## Hf2CrMn3 (space group R-3m)
DFT (PBEsol) results
lattice constant a: 4.960 Å
lattice parameter c: 11.66 Å